Formula; Case; Theory; Remark; Result
rutile TiO2 codoped with 1 Ga_Ti and 1 Ta_Ti per 16 f.u.; lowest arrangement found, stress-free, space group Fmmm; PBEsol; "not checked against measurements; its symmetry isn't settled; a negative frequency is imaginary"; "min. optical phonon freq. at Γ (48 atoms/cell, no NAC) -10 cm⁻¹; maximum optical phonon frequency at Γ (48-atom cell, LO–TO splitting neglected) 814 cm⁻¹"
gas-phase reaction Si(CH3)3(N(CH3)2) + Si(O)(OSiH3)3 → Si(CH3)3(N(CH2)(CH3)) + Si(OH)(OSiH3)3; "second reactant: a molecular model of a non-bridging oxygen, which is an Si-O radical; surface modeled: silica"; r²SCAN-D4//ωB97X-D3(BJ); not checked against measurements; Δ_rH(298 K) -130.1 kJ mol⁻¹
interstitial H atom in the vicinity of the a-SiO2/a-InGaZnO4 interface; distance to interface 1 = 5.7 Å, in a-SiO2, CN(O) = 1 at q = +1, CN(Si) = 1 at q = -1; HISS; "one site in one model; includes a wider rearrangement of the stack; its depth differs with its charge; the same calculation in HSE06 missed its lab check"; effective Hubbard correlation energy U of the defect at charge 0 -2.49 eV
sinoite (Si2ON2); nickel interstitial; HSE06; "a lower state may be missing; this method missed its lab check on levels"; "zero-phonon line energy E_ZPL for capture of a hole by the defect with charge 0 4.30 eV; lattice relaxation energy for hole capture by the 0 charge state 1.90 eV; mean energy of the phonons coupled to hole capture by a centre of charge 0 57 meV; Huang–Rhys factor S (lower bound, hole capture, q = 0) 33.5; classical activation energy for non-radiative capture of a hole by the defect with charge 0 0.76 eV; peak photon energy emitted if hole capture by the 0 charge state is radiative 2.40 eV"